Calculated properties

Within ωB97M-V with measured sublimation enthalpies, Mo(s) formation from Mo(C6H6)(CO)3(g) and 6 HCOOH(g) with 15 CO(g) and 9 H2(g) as by-products (remark: this method missed its lab check) is found to have a ΔH_298K for the reaction of 9.78 eV.

NO on TiN(100) with mixed N/Ti termination (lateral cell area: 1.07 nm²) was studied in optB88-vdW//rev-vdW-DF2 (remark: not checked against measurements; a forced packing, past saturation), where its E_ads per adsorbate at 17.7 nm⁻² (average, negative = bound) equals -1.19 eV.

Pca2₁ ZrO2 (coherently strained (101) film, 0% biaxial, single ferroelectric domain, 1-axis long, 3-axis parallel to the fluorite-referenced polarization) was studied in PBEsol (remark: not checked against measurements), where its elastic modulus C44 equals 82 GPa, its elastic modulus C55 equals 85 GPa and its elastic modulus C66 equals 121 GPa.

Within r²SCAN, the H interstitial in VSi2 (vanadium disilicide) (P6_222, hexagonal) (H absorbed from H2 gas into its preferred site, coordinated to 2 V and 2 Si) (remark: not checked against measurements) is found to have a heat of solution without zero-point correction of 0.93 eV and a solution energy E_sol including zero-point energy of 1.02 eV.

Within r²SCAN+rVV10, the polar Pca2₁ phase of ZrO2 with 12.5 cat.% Ce (ε_biax = 0%, (111) film, one Zr28Ce4O64 SQS, monodomain, axes: 1 long, 3 along P (P = 0 in fluorite)) (remark: not checked against measurements) is found to have an elastic modulus C44 of 81 GPa, an elastic modulus C55 of 78 GPa and an elastic modulus C66 of 110 GPa.

Within r²SCAN, an In atom (with a share of the trapped electrons; neighbours O at 2.11, 2.13, 2.16 and 2.65 Å; nearest metal In at 2.78 Å; 4.52 Å from the defect) at interstitial H (charge -1; as a hydroxyl; nearest metals Zn at 2.4 Å, In at 2.6 Å, In at 2.8 Å, In at 2.9 Å and In at 3.1 Å) in a-In–Ga–Zn–O with cation ratio In:Ga:Zn = 5:1:6 (remark: a learned potential made the glass; metals trap two of the electrons, and in HSE06 such forms are almost never as stable as charge +1; includes a lasting rearrangement of the glass) is found to have a change in atomic-sphere s occupancy Δns (same atom, with the defect minus without) of 0.07.

Within r²SCAN ΔSCF on r²SCAN+rVV10 geometries, a surface O atom (bonded to 2 Si; 4.9 Å below the surface's top heavy atom; one of 17 alike) of amorphous SiO2 with 2.1 OSiMe3 and 2.1 OH per nm² (remark: its lab check passed, but had no case like this; one small patch, and a learned potential made the glass; the surface is metastable, as it has a lower form) is found to have an O 1s core ionization energy (vacuum-level reference, calibrated using one measured peak) of 537.47 eV, an oxygen 1s core-electron binding energy shift (ΔCEBE) from the same level in the substrate of -0.11 eV, an initial-state contribution to the O 1s core-level shift relative to the substrate peak of -0.18 eV and a relaxation contribution to the O 1s chemical shift with respect to the substrate peak of 0.07 eV.

an isolated neutral C–As atom pair (lowest-lying electronic state obtained) was studied in scalar-relativistic r²SCAN, where its highest occupied molecular orbital (HOMO) energy at r = 0.4 Å equals -2.16 eV, its highest occupied molecular orbital (HOMO) energy at r = 0.45 Å equals -2.18 eV, its highest occupied molecular orbital (HOMO) energy at r = 0.5 Å equals -2.19 eV, its highest occupied molecular orbital (HOMO) energy at r = 0.6 Å equals -2.10 eV, its highest occupied molecular orbital (HOMO) energy at r = 0.7 Å equals -2.06 eV and its highest occupied molecular orbital (HOMO) energy at r = 0.8 Å equals -2.55 eV.

Within RPBE//rev-vdW-DF2, the fragmentation of surface-bound Mo(CO)5 into surface-bound Mo(CO)4 and CO on the silicon-terminated (10-11) face of MoSi2 in its hexagonal form (remark: this method puts whole depositions too far uphill; the surface itself rearranges) is found to have a reaction energy E_rxn, non-interacting separate adsorbates of -1.10 eV.

Within RPBE, the Σ13 (510)[001] symmetric tilt grain boundary in C11b WSi2 (remark: not checked against measurements) is found to have a work of separation of 3.43 J/m².

a substrate-free ultrathin film of anatase-type TiO2 (parent space group I41/amd, (100) orientation, 8 cation layers) (after in-plane lattice relaxation, areas referred to the as-cut slab, bare surfaces) was studied in PBEsol on r²SCAN+rVV10 geometries (remark: not checked against measurements), where its surface energy (mean of both faces) equals 0.7 J/m² and its absolute vacuum-level difference between the two surfaces equals 0.00 eV.

Randomly placed P atoms on Ta sites in Ta (Im-3m) (6.0 per 100 lattice sites) was studied in LDA on PBEsol geometries, where its g(EF), electronic density of states per atom at the Fermi level equals 1.0 states/(eV atom).

the surface dissociation step HCN* + * → CH* + N* on Al/Sc-terminated Al3Sc(111) was studied in RPBE//rev-vdW-DF2 (remark: not checked against measurements), where its reaction energy E_rxn, non-interacting separate adsorbates equals -0.47 eV.

The reaction [C4H9S]* + HfCp2Me2 → Me* + [C4H9S]Hf(C5H5)2Me (HfCp2Me2 = bis(cyclopentadienyl)dimethylhafnium) at a full inhibitor layer of butanethiol (bound by BuSH + OH* → C4H9S* + H2O; 3.3 per nm²) on amorphous HfO2 with 6.7 OH per nm² (1.19 nm² cell, gas at 10 Pa) was studied in transition-state theory on r²SCAN+rVV10 (remark: not checked against measurements; an unconfirmed saddle; one patch of a glass that a learned potential made; the separated products may be too high; with estimated vibrations), where its log10 of the net rate per site in s⁻¹ at 150 °C, for this reaction in the absence of competing ones equals -10.3, its log10 of the net rate per site in s⁻¹ at 250 °C, for this reaction in the absence of competing ones equals -8.9 and its log10 of the net rate per site in s⁻¹ at 350 °C, for this reaction in the absence of competing ones equals -7.9.

Within r²SCAN ΔSCF, a Zn atom (neighbours O at 1.94, 1.99 and 2.05 Å; H at 1.59 Å; nearest metal Zn at 3.02 Å; 1.59 Å from the defect) at interstitial H (charge -1; as H on metal; nearest metals Zn at 1.6 Å, Zn at 1.7 Å, Ga at 2.8 Å, Zn at 3.3 Å and Ga at 3.3 Å) in a-In–Ga–Zn–O with cation ratio In:Ga:Zn = 2:1:2 (remark: not checked against measurements; a learned potential made the glass; usually not the lowest form at this charge; without the cell's charged background, about 0.2 eV higher per unit of positive charge) is found to have a zinc 2p core-level binding energy minus its mean value in the film without defects of 0.16 eV.

acetylacetone (enol) adsorbed on Si(111), with one H on each top Si atom (0.87 intact molecules per nm²) was studied in RPBE-D3//r²SCAN+rVV10 (remark: not checked against measurements; at best metastable, as a reacted form is lower in r2SCAN+rVV10), where its adsorption energy (negative if bound) equals -0.34 eV.

Within rev-vdW-DF2 on r²SCAN+rVV10 geometries, the reaction Si-O + H2O → Si-OH + H-O of one molecule with one Si-O bond in amorphous SiOₓ with x = 1.5 (modelled as Si44O66) (at one 1.64 Å bond picked as typical, with the attacked Si bonded to 4 O, and the leaving O to 2 Si at an angle of 124° to the bond) (remark: the same calculation in r2SCAN+rVV10 missed its lab check on reaction energies; the glass is a bond-switching model) is found to have a ΔE_rxn (vs. free molecule + empty glass, negative = favourable) of 0.72 eV.

An O atom (bonded to 3 Rh of the surface) of the adsorbed product of the step OH* → O* + H* (earlier: OH is adsorbed alone) on bare Rh(111) (coverage 1.01 per nm²) was studied in RPBE ΔSCF on r²SCAN+rVV10 geometries (remark: the product may have lower forms), where its O 1s XPS peak position on a Fermi-referenced binding-energy scale calibrated with one measured line equals 529.91 eV.

the reaction CNH2* → NH2* + C* on Al-terminated Al3Ta(110) was studied in harmonic transition-state theory on rev-vdW-DF2 (remark: this method missed its lab check on barriers; a lower minimum than the products' lies just after the saddle), where its lg(k_rev/s⁻¹) at 300 °C, site-normalised, unit coverages equals 0.7.

A Zn atom (bonded to 4 O; 2.86 Å from the defect) at an O vacancy (charge 0; the missing O was bonded to 3 In and 1 Zn; nearest metals In at 2.0 Å, In at 2.0 Å, In at 2.7 Å, Zn at 2.7 Å and Zn at 2.9 Å) in amorphous In-Zn-O with In:Zn = 1:3 was studied in LAK on r²SCAN geometries (remark: such values missed their lab check; a learned potential made the glass; it may ionize in a larger cell; the sign means little, as η is near 1), where its ⁶⁷Zn C_Q equals -17.7 MHz.

Within CCSD(T)//ωB97X-D3(BJ), electron-impact polar dissociation of RuH gas to H⁻ + Ru⁺ (remark: not checked against measurements; includes a large, rough spin-orbit shift; an atom's spin-orbit lowering may be too small) is found to have a thermochemical onset at 0 K of 9.12 eV.

Within LAK + Boltzmann transport with a constant mean free path, YB12 (Fm-3m) (r2SCAN structure) (remark: not checked against measurements) is found to have a transverse ordinary magnetoresistance Δρ/ρ0 (three-axis mean, B × mean free path = 100 T·nm) of 0.31 %, a transverse ordinary magnetoresistance Δρ/ρ0 (three-axis mean, B × mean free path = 1000 T·nm) of 14 %, a longitudinal orbital MR (three-axis average, field × mean free path = 100 T nm) of 0.16 % and a longitudinal orbital MR (three-axis average, field × mean free path = 1000 T nm) of 5.5 %.

the fourth transition state in the aqueous cleavage of the Si-N bond of SiF3-N(SiH3)2 (a cluster model of silicon nitride) by H2PO4⁻ (3 further explicit waters, etchant at 1 mol/L, associative path; at this point: H transfer) was studied in B3LYP-D4/C-PCM, where its Si-N bond distance (bond to the leaving group) equals 1.908 Å and its magnitude of the imaginary wavenumber equals 698 cm⁻¹.

Within transition-state theory on r²SCAN+rVV10, the reaction Ru(tmm)(CO)3 → Ru(tmm)(CO)2* + CO (Ru(tmm)(CO)3 = tricarbonyl(trimethylenemethane)ruthenium) at a full inhibitor layer of 1,2,4-triazole (bound by triazole + NH2* → C2H2N3* + NH3; 3.4 per nm²) on a-Si3N4 surface bearing 4.3 NH2 groups and 4.3 NH groups per nm² (surface cell area 1.16 nm², p = 10 Pa) (remark: not checked against measurements; a higher saddle may lie on the way; its edge-sharing tetrahedra may be unusually reactive; one patch of a glass that a learned potential made; the slab has a lower form; with estimated vibrations) is found to have a log10 of the pre-exponential factor for the reaction from the adsorbed state in s⁻¹ at 250 °C of 13.5.